Calculated properties

K2ZrTaO6 (space group Fm-3m) was studied in LDA, where its density of states within about 0.2 eV of the Fermi energy equals 0.499 states/eV per atom, its Hill shear modulus equals 98.14 GPa, its E_VRH equals 249.2 GPa, its C11 equals 401.8 GPa, its C12 equals 69.15 GPa and its C44 equals 67.93 GPa.